* Zn4SeS3 (space group P-43m), Ge on Se's site, an ordered alloy: r2SCAN with HSE06 band edges (remark: such peaks were too low in GaN) E<sub>em</sub> (radiative h⁺ capture, initial charge -1) 1.31 eV
* Al7BN8 (space group Cm), Cr on Al's site, an ordered alloy, on the 4b site with 4 N neighbours at a mean 1.90 Å: r2SCAN with HSE06 band edges (remark: such peaks were too low in GaN; this method missed its lab check on levels) E<sub>em</sub> (radiative h⁺ capture, initial charge 0) 1.72 eV
* zinc-blende CdTe (space group F-43m), Ti interstitial defect: r2SCAN+rVV10 with HSE06 band edges (remark: a lower state may be missing; such peaks were too low in GaN) E<sub>em</sub> (radiative h⁺ capture, initial charge +1) 0.80 eV
* InAlP<sub>2</sub> (space group P-4m2), In-site K: r2SCAN with HSE06 band edges (remark: such peaks were too low in GaN) E<sub>em</sub> (radiative h⁺ capture, initial charge -2) 1.02 eV
* Mg3CdTe4 (space group P-43m), Cr on Mg's site, an ordered alloy: r2SCAN+rVV10 with HSE06 band edges (remark: such peaks were too low in GaN; this method missed its lab check on levels) E<sub>em</sub> (radiative h⁺ capture, initial charge -1) 1.67 eV
* MgZnO<sub>2</sub> (space group Pmc2<sub>1</sub>), P interstitial defect, ordered phase of the alloy: r2SCAN with HSE06 band edges (remark: a lower state may be missing; such peaks were too low in GaN) E<sub>em</sub> (radiative h⁺ capture, initial charge +1) 1.21 eV